Task: estimate the HSE12s result for Ba2Pd3As3 (space group Immm).
Answer: computed bandgap energy 0.0 eV

Q: What does DFT-r2SCAN give for InLa₂Ni₄Si₃ (space group P4̄m2) (-1.5% uniaxial strain along [100])?
A: The c-axis lattice parameter is 9.919 angstrom, the crystal density is 6.957 g/cm3, the mean nearest-neighbour (NN) spacing is 2.542 angstrom, the smallest first-neighbour distance of lanthanum is 3.124 angstrom, the longest La bond length in the first coordination shell is 3.526 angstrom and the mean ε_trans is 0.478 %.